With LC-ωPBE-D3(BJ)/SMD//B3LYP-D4, we obtain for the aqueous oxidation of the Si-H bond of Si(SiH3)(OH)2-H (a cluster model of silicon) by H2O2 with NH3 (3 further explicit waters, etchant at 1 mol/L, its parts already together, multistep oxidation) (remark: this method missed its lab check; the change with temperature is unreliable) a per-bond log10 TST rate (rate in s⁻¹) for 1 M preassociated etchant at T = 80 °C of -3.0.

Calculations on the aqueous reaction of water with the GeO model cluster Ge(OH)-OGeOH that breaks the Ge–O bond (3 further explicit waters, in pure water, associative path) with r²SCAN-D4/SMD//B3LYP-D4 (remark: this method missed its lab check; the change with temperature is unreliable) yield a log10 of the per-bond transition state theory rate in s⁻¹ at 80 °C in pure H2O of 9.0 and a log10 of the per-bond transition state theory rate in s⁻¹ at 160 °C in pure H2O of 8.2.

With LC-ωPBE-D3(BJ)/SMD//B3LYP-D4, we obtain for the aqueous cleavage of the Si-N bond of SiF3-N(CH3)SiH3 (a cluster model of SiCN) by HF with H3O⁺ (3 further explicit waters, etchant at 1 mol/L, its parts already together, associative path) (remark: this method missed its lab check; the change with temperature is unreliable; rough, as its top isn't a saddle; ωB97M-V's Si-N barriers are far below those from measured etch rates) a per-bond log10 TST rate (rate in s⁻¹) for 1 M preassociated etchant at T = 80 °C of 3.3.

Calculations on the aqueous cleavage of the Al-O bond of [Al(OH)3-OSi(OH)3]⁻ (a cluster model of a silicate of Al) by H2O2 (keeping its O-O bond) (3 further explicit waters, etchant at 1 mol/L, a path on which the metal first binds the new group) with PBE0-D3(BJ)/SMD//B3LYP-D4 (remark: this method missed its lab check; the change with temperature is unreliable; the metal has fewer neighbors than in many solids, so may react far more easily than its film; the metal may hold too few waters; ωB97M-V's barriers on metals are below measured ones; forms with a further bridge, which can be much lower, were left out) yield a log10 k (Eyring, per bond, k in s⁻¹, 80 °C, 1 M etchant) of 1.8.

Calculations on the cleavage of the Si–N bond of the silicon nitride cluster model Si(OH)₃-NH₂ by HF in aqueous solution (4 further explicit waters, etchant at 1 mol/L, associative path) with LC-ωPBE-D3(BJ)/SMD//B3LYP-D4 (remark: this method missed its lab check; the change with temperature is unreliable; ωB97M-V's Si-N barriers are far below those from measured etch rates) yield a log10 k (Eyring, per bond, k in s⁻¹, 80 °C, 1 M etchant) of 9.2.

Calculations on aqueous acid attack by H₃O⁺ on cluster-modeled InP (In(OH)₂(H₂O)-PH₂) with hydrolytic In-P bond rupture (4 further explicit waters, etchant at 1 mol/L, hydrolysis) with LC-ωPBE-D3(BJ)/SMD//B3LYP-D4 (remark: this method missed its lab check; the change with temperature is unreliable; the metal has fewer neighbors than in many solids, so may react far more easily than its film; the metal may hold too few waters; ωB97M-V's barriers on metals are below measured ones) yield a log10 k (Eyring, per bond, k in s⁻¹, 80 °C, 1 M etchant) of 1.2 and a log10 k (Eyring, per bond, k in s⁻¹, 160 °C, 1 M etchant) of 3.3.

With ωB97M-V/C-PCM//B3LYP-D4, we obtain for the Ge(SiH₃)₃-H + ClO⁻ reaction (Ge-H oxidation in water, cluster model of SiGe) (3 further explicit waters, etchant at 1 mol/L, one-step oxidation) (remark: this method missed its lab check; the change with temperature is unreliable; B3LYP-D4 and ωB97M-V disagree, so the saddle may be misplaced; only the oxidant's O transfer was searched, and its Cl transfer may be much faster; ωB97M-V's barriers for Ge and SiGe are far above those from measured etch rates) a log10 k (Eyring, per bond, k in s⁻¹, 80 °C, 1 M etchant) of -6.0.

Calculations on the reaction in which water breaks the Si-H bond of aqueous SiH₂(OH)-H (3 further explicit waters, in pure water, associative path) with r²SCAN-D4/SMD//B3LYP-D4 (remark: this method missed its lab check; the change with temperature is unreliable) yield a log10 of the per-bond transition state theory rate in s⁻¹ at 80 °C in pure H2O of -0.5 and a log10 of the per-bond transition state theory rate in s⁻¹ at 160 °C in pure H2O of 0.5.

Calculations on the aqueous-phase reaction of Si(OH)₃-OH with F⁻ that breaks the Si–O bond (no further explicit waters, etchant at 1 mol/L, associative path) with DLPNO-CCSD(T)/CBS//B3LYP-D4 plus ωB97M-V/SMD solvation (remark: this method missed its lab check; the change with temperature is unreliable; with so few waters the barrier may be far off) yield a log10 k (Eyring, per bond, k in s⁻¹, 80 °C, 1 M etchant) of 3.7.

With r²SCAN-D4/SMD//B3LYP-D4, we obtain for the oxidation of the Ge–Si bond in SiGe (modeled by the cluster Ge(SiH₃)₂(OH)-SiH₃) by H₂O₂ combined with NH₃ in aqueous solution (3 further explicit waters, etchant at 1 mol/L, its parts already together, multistep oxidation) (remark: this method missed its lab check; the change with temperature is unreliable; ωB97M-V's barriers for Ge and SiGe are far above those from measured etch rates) a per-bond log10 TST rate (rate in s⁻¹) for 1 M preassociated etchant at T = 80 °C of 5.5.

With r²SCAN-D4/SMD//B3LYP-D4, we obtain for OH⁻ attack on the Si–N bond of Si(SiH₃)₂(NH₂)–NHSiH₃ (SiRN cluster model) in water (3 further explicit waters, etchant at 1 mol/L, associative path) (remark: this method missed its lab check; the change with temperature is unreliable; ωB97M-V's Si-N barriers are far below those from measured etch rates) a log10 k (Eyring, per bond, k in s⁻¹, 80 °C, 1 M etchant) of 4.2.

With r²SCAN-D4/SMD//B3LYP-D4, we obtain for the aqueous cleavage of the Si-O bond of Si(OH)3-OC(O)CH3 (a cluster model of deposited SiO2) by HF with H3O⁺ (3 further explicit waters, etchant at 1 mol/L, its parts already together, associative path) (remark: this method missed its lab check; the change with temperature is unreliable) a per-bond log10 TST rate (rate in s⁻¹) for 1 M preassociated etchant at T = 80 °C of 4.7.

Calculations on Si–Si bond scission by OH⁻ in water for the silicon model cluster SiF₃–SiH₂F (3 further explicit waters, etchant at 1 mol/L, associative path) with r²SCAN-D4/SMD//B3LYP-D4 (remark: this method missed its lab check; the change with temperature is unreliable) yield a log10 k (Eyring, per bond, k in s⁻¹, 80 °C, 1 M etchant) of 1.4.

Calculations on the oxidation of the Si–H bond in SiH₃-H by H₂SO₅ in aqueous solution (3 further explicit waters, etchant at 1 mol/L, its parts already together, one-step oxidation) with r²SCAN-D4/SMD//B3LYP-D4 (remark: this method missed its lab check; the change with temperature is unreliable; B3LYP-D4 and ωB97M-V disagree, so the saddle may be misplaced) yield a per-bond log10 TST rate (rate in s⁻¹) for 1 M preassociated etchant at T = 80 °C of -1.2 and a per-bond log10 TST rate (rate in s⁻¹) for 1 M preassociated etchant at T = 130 °C of -0.3.

Calculations on Ge–Si oxidation by HO₂⁻(aq) in SiGe modeled as the GeF₃-SiH₃ cluster (3 further explicit waters, etchant at 1 mol/L, multistep oxidation) with r²SCAN-D4/SMD//B3LYP-D4 (remark: this method missed its lab check; the change with temperature is unreliable; another path, with a much lower barrier, may be taken instead; a deeper minimum may come first, from which it would be higher; ωB97M-V's barriers for Ge and SiGe are far above those from measured etch rates) yield a log10 k (Eyring, per bond, k in s⁻¹, 80 °C, 1 M etchant) of 9.5.

Calculations on aqueous-phase scission of the germanium–silicon bond in Ge(OH)₃-SiH₃ (a molecular model for SiGe) by the NH₂O⁻ ion (3 further explicit waters, etchant at 1 mol/L, associative path) with PBE0-D3(BJ)/SMD//B3LYP-D4 (remark: this method missed its lab check; the change with temperature is unreliable; B3LYP-D4 and ωB97M-V disagree, so the saddle may be misplaced; ωB97M-V's barriers for Ge and SiGe are far above those from measured etch rates) yield a log10 k (Eyring, per bond, k in s⁻¹, 80 °C, 1 M etchant) of -3.0.